Relaxed structures from a DFT study of these cases:
- an As dangling bond (backed by three Ga) with added F near the interface of HfO2 on GaAs(110)
- an As dangling bond (backed by three Ga) near the interface of HfO2 on GaAs(110)

They can include metastable forms and reference structures, such as a clean host or a free molecule. Learned potentials proposed many of the starting structures, and made any amorphous part.

A periodic cell (As48FGa48H3Hf39O78, charge -2), relaxed in HSE06:
217
Lattice="11.3358 0 0 0 12.0234 0 -0.0142 0.5917 27.5038" pbc="T T T"
As 7.062 0.104 0.033
Ga 8.176 2.278 0.13
As 1.259 0.12 0.332
As 6.915 4.407 0.283
As 7.108 8.317 0.267
Ga 2.841 2.051 0.46
As 1.353 4.047 0.467
Ga 8.596 10.221 0.498
Ga 8.423 6.318 0.622
Ga 2.664 10.163 0.598
Ga 2.656 6.038 0.816
As 1.294 8.08 0.755
Ga 5.842 0.183 2.194
As 9.816 2.187 2.205
Ga 5.843 8.256 2.336
Ga 0 0.228 2.408
As 4.315 2.129 2.433
Ga 5.659 4.199 2.387
As 4.34 10.219 2.378
Ga 11.295 4.11 2.457
As 9.933 6.156 2.537
As 4.361 6.256 2.505
As 9.944 10.253 2.549
Ga 11.236 8.208 2.719
Ga 8.515 2.166 4.301
As 1.442 0.212 4.427
As 7.086 0.172 4.357
Ga 2.917 2.171 4.439
As 1.472 4.173 4.404
As 7.084 4.161 4.412
Ga 2.892 10.241 4.387
Ga 2.881 6.203 4.465
Ga 8.48 6.174 4.488
As 7.105 8.205 4.459
Ga 8.507 10.218 4.501
As 1.479 8.217 4.56
As 9.938 2.189 6.339
Ga 0.034 0.195 6.447
Ga 5.699 0.181 6.37
Ga 0.04 4.186 6.389
Ga 5.694 4.178 6.433
Ga 5.69 8.213 6.443
As 4.263 10.214 6.431
As 4.28 2.176 6.476
As 4.29 6.193 6.481
As 9.944 6.188 6.461
Ga 0.029 8.201 6.528
As 9.955 10.208 6.493
Ga 8.527 2.189 8.35
As 1.467 4.194 8.383
As 7.099 4.186 8.449
Ga 2.848 10.219 8.445
As 7.122 12.192 8.374
As 1.417 0.188 8.495
Ga 2.857 2.171 8.471
Ga 2.88 6.198 8.488
Ga 8.52 6.196 8.452
As 1.456 8.19 8.519
As 7.103 8.212 8.46
Ga 8.555 10.196 8.499
As 9.98 2.208 10.336
Ga 0.07 4.204 10.366
Ga 5.642 4.183 10.441
Ga 5.662 8.242 10.445
Ga 5.687 12.195 10.353
As 4.249 2.16 10.489
As 4.272 6.215 10.514
As 9.936 6.179 10.453
Ga 0.061 8.15 10.536
As 4.207 10.224 10.475
As 10.001 10.167 10.515
Ga 0.032 12.214 10.549
As 7.285 12.189 12.225
Ga 8.502 2.285 12.256
As 1.532 4.176 12.326
As 7.029 4.199 12.448
Ga 8.391 6.219 12.361
As 7.031 8.237 12.454
Ga 8.584 10.126 12.509
Ga 2.742 10.214 12.501
Ga 2.917 2.135 12.588
Ga 2.981 6.151 12.638
As 1.457 8.118 12.577
As 1.367 12.238 12.651
Ga 5.681 12.106 13.959
Ga 0.002 4.504 14.15
As 10.027 2.345 14.198
As 9.677 6.242 14.407
Ga 11.185 8.197 14.438
As 4.161 10.234 14.416
Ga 5.683 4.166 14.54
Ga 5.643 8.243 14.505
As 4.342 2.064 14.573
Ga 11.126 12.233 14.648
As 4.281 6.191 14.738
As 9.801 10.194 14.685
H 8.983 2.423 15.289
O 1.164 5.069 15.424
O 6.461 11.679 15.628
H 6.608 8.45 15.719
O 7.002 4.126 15.963
O 0.4 8.026 16.326
O 0.081 0.722 16.518
Hf 8.316 5.62 16.739
Hf 4.361 11.92 16.653
Hf 1.576 6.257 16.837
O 8.655 7.882 17.203
O 9.054 3.817 17.293
Hf 10.227 9.052 17.368
Hf 7.228 11.623 17.418
O 3.072 1.197 17.477
O 5.841 1.202 17.489
O 6.512 6.285 17.451
O 2.721 10.758 17.513
Hf 6.909 2.87 17.634
O 8.512 1.321 17.678
Hf 10.378 2.338 17.674
O 2.895 4.916 17.702
O 3.222 7.479 17.664
O 5.353 10.529 17.802
O 8.966 10.648 17.809
O 5.086 3.797 17.886
O 0.248 5.538 18.051
Hf 4.629 5.94 18.077
Hf 1.286 12.205 18.08
O 1.073 2.463 18.206
Hf 3.197 3.024 18.406
Hf 3.674 9.287 18.535
O 8.744 5.951 18.71
O 0.011 10.438 18.725
Hf 7.407 7.547 18.939
O 10.806 0.927 19.134
O 10.628 7.945 19.075
O 5.269 7.773 19.243
O 7.275 11.765 19.502
Hf 10.561 5.938 19.644
Hf 9.35 11.659 19.624
O 7.143 3.211 19.661
O 10.406 3.422 19.651
O 2.132 9.085 19.898
O 7.67 9.245 19.877
O 1.933 0.705 19.989
O 4.328 2.174 20.046
O 4.859 5.256 20.032
O 2.228 3.769 20.053
O 4.221 10.3 20.255
Hf 0.142 9.155 20.443
Hf 0.716 2.42 20.46
O 7.219 6.682 20.75
Hf 6.276 10.456 20.669
Hf 8.768 3.335 20.927
O 8.941 1.22 20.981
Hf 5.509 3.477 20.996
O 0.677 6.378 21.038
O 10.096 10.6 21.149
O 9.423 5.227 21.188
Hf 3.475 0.623 21.269
Hf 5.274 6.852 21.322
O 3.295 7.078 21.489
Hf 2.268 5.173 21.584
O 5.403 12.108 21.585
O 10.105 8.075 21.706
Hf 3.123 9.174 21.823
O 5.316 8.838 21.986
O 0.151 1.295 22.096
O 0.881 3.701 22.123
O 7.226 4.248 22.109
O 4.083 4.259 22.27
O 1.141 8.911 22.26
O 7.473 10.818 22.334
Hf 8.179 6.148 22.543
O 2.974 11.109 22.524
O 2.854 1.896 22.59
O 5.876 2.299 22.716
Hf 9.158 9.563 22.846
Hf 9.67 0.876 22.892
O 9.307 2.966 22.859
O 7.79 8.076 23.021
Hf 0.19 7.25 23.097
O 5.92 6.415 23.16
O 1.766 5.889 23.397
Hf 6.205 12.276 23.4
O 9.99 6.021 23.604
Hf 0.927 2.417 23.771
O 10.083 11.152 23.82
O 7.887 1.11 24.033
Hf 4.2 3.026 23.99
Hf 7.6 3.149 24.049
Hf 6.115 8.78 23.98
O 3.369 8.961 23.968
O 10.256 8.56 24.216
O 5.366 10.644 24.209
O 4.534 0.953 24.48
O 7.821 5.285 24.476
Hf 3.364 11.335 24.544
O 10.687 1.462 24.632
F 7.787 9.772 24.71
O 1.679 12.454 24.67
O 3.987 5.035 24.806
O 2.398 3.223 24.858
O 0.165 4.242 24.939
O 5.909 3.534 25.007
Hf 5.799 5.699 25.159
O 0.881 7.276 25.199
Hf 2.017 5.266 25.313
Hf 9.788 5.105 25.393
O 0.927 9.881 25.382
Hf 11.284 11.68 25.439
O 5.659 7.633 25.464
Hf 2.535 8.554 25.704
O 8.804 3.364 25.805
Hf 10.708 8.592 26.129
O 3.382 10.34 26.342
O 3.114 6.773 26.44
O 9.737 6.784 26.578
O 10.036 10.446 26.662
H 3.887 2.63 26.808
